First-principles data

MACE-MPA-0 (machine-learned potential) predicts that TiWCu2 (P4/mmm) (remark: without LO-TO splitting) has a highest zone-center phonon frequency of 198 cm⁻¹.